rVV10 gives C2F3N in P21/c (at 1.5 GPa) (remark: doubtful) a hole effective mass mh* harmonically averaged over directions of 5.127 m_e.
PBEsol+U predicts that TlNiAlF6 in P312 has a hole effective mass mh* harmonically averaged over directions of 1.303 m_e and a maximum spin magnetic moment on a single atom of 1.779 Bohr magnetons.
HSE06 hybrid DFT gives SrCdH4F8 in F222 (remark: doubtful) a hole effective mass mh* harmonically averaged over directions of 2.809 m_e.
GGA-PBEsol gives K3GaP2 in C2/c (remark: doubtful) a hole effective mass mh* harmonically averaged over directions of 2.090 m_e.